DFT results

monoclinic Ir₂O₅ in C2/c, #15 | r2SCAN | calculated E_g: 0.00 eV
orthorhombic Ba₂La₂Co₄O₁₁ in Pmmm, #47, (001) face, top layer Co₂O₃, then 2 O, from the bulk band edges | r2SCAN | conduction band minimum below the vacuum level: 5.23 eV
orthorhombic CaGa₂S₄ (calcium thiogallate) in Fddd, #70, Li_Ca, site 8b at 0.12 0.12 0.62 | r²SCAN with HSE06 band edges (remark: further charges may be stable) | zero-phonon line for electron capture in charge state 0: 3.37 eV | relaxation energy E_rel (electron capture, initial charge 0): 0.51 eV | average phonon energy ⟨ħω⟩ for electron trapping at a defect of charge 0: 29 meV | lower bound on the electron–phonon coupling strength (Huang–Rhys S) for electron capture at defect charge 0: 17.9 | classical electron capture barrier for charge state 0: 3.99 eV | peak emission energy E_em for electron capture at charge 0 (if radiative): 2.86 eV
C4H10N2O10Zn in C2/c, (001) surface, ending in H over O and H, from the bulk band edges | HSE06 | conduction band minimum below the vacuum level: 2.70 eV
rhombohedral Bi₆WO₁₂ in R3̄, #148, Oᵢ, in the growth that favours it most | r²SCAN+rVV10 with HSE06 band edges | formation energy E_f of the defect with charge +2 for a Fermi level at the top of the valence band: 0.99 eV | formation energy E_f of the defect with charge +1 for a Fermi level at the top of the valence band: 1.66 eV | formation energy E_f of the defect with charge 0 for a Fermi level at the top of the valence band: 1.75 eV | formation energy E_f of the defect with charge -1 for a Fermi level at the top of the valence band: 2.79 eV | formation energy E_f of the defect with charge -2 for a Fermi level at the top of the valence band: 4.59 eV
apatite-type Ba₂La₃Si₃O₁₂F, (101̄1) face, top layer half a plane of O, then half a plane of La, O, half a plane of O and Si | r2SCAN | calculated E_g,surf: 3.73 eV
triclinic Sr₂BiV₃O₁₁ in P1̄, #2, (001) face, top layer O, then O and SrBiO, from the bulk band edges | r2SCAN | ionization energy: 6.47 eV
orthorhombic Rb₃AuGe₄ in Pmmn, #59, Al_Ge, site 4e at 0.25 0.64 0.17, in the growth that favours it most | r²SCAN with HSE06 band edges | formation energy with the Fermi level at midgap: 1.07 eV
VS3 in P21/m, (10-3) surface, ending in S (out of VS) over S, S, V (out of VS) and VS, from the bulk band edges | HSE06 | ionization energy: 5.82 eV
orthorhombic Ag₂GeTeS₂ in Imm2, #44, (010) face, top layer Ag, then S | r²SCAN+rVV10 | surface energy γ: 0.40 J/m2
Tm3B5O12 in Pmna, F on O's site, site 4h at 0 0.24 0.93 | r²SCAN with HSE06 band edges (remark: 4f levels left out) | trap level E_t − E_v (+1/-1): 5.85 eV | trap depth E_c − E_t (+1/-1): 1.32 eV
Td-tungsten ditelluride, dilute Fe impurity | r²SCAN+rVV10 (remark: it replaces W; with a chemical potential of -0.34 eV for the replaced atom) | solution energy E_sol (elemental solute reference): 0.30 eV
monoclinic Cs₂Ge₂Se₅ in C2/c, #15, (100) face, top layer Se, then Se and Cs | r²SCAN+rVV10 | out-of-plane displacement of outer selenium atoms (positive away from the slab centre): 0.01 angstrom
9R-barium metasilicate, Oᵢ | DD-RSH-CAM (remark: further charges may be stable) | trap level E_t − E_v (0/-2): 3.19 eV | trap depth E_c − E_t (0/-2): 3.69 eV
cubic Laves phase LaPt₂, (111) face, top layer La, then 3 Pt | r2SCAN | work function Φ: 2.19 eV
ZrₓW₁₋ₓS₂ (x = 0.857) in P3̄m1, #164, random solid solution | r²SCAN+rVV10 | ΔH_f: -1.60 eV per atom